r²SCAN gives tetragonal Sr₄GeP (space group P4/mmm) an average Bader volume of Sr of 23.8 Å³, an average Bader volume of Ge of 61.3 Å³ and an average Bader volume of P of 49.7 Å³.
r²SCAN + spin-orbit coupling predicts that tetragonal BaCuP (space group I4₁md) has a spin splitting ΔEVB of 6 meV and a conduction-band spin splitting Δc of 0.00 meV.
r²SCAN+rVV10 gives rhombohedral Cs₂Rb₂BeSb₂ (space group R3̄m) an electron band mass of 0.30 m_0.
r²SCAN+rVV10 gives monoclinic C₁₂H₂₆O₂ (space group P2₁/c) a minimum hydrogen–oxygen bond distance d_min of 0.98 Å and a minimum carbon–hydrogen bond distance d_min of 1.09 Å.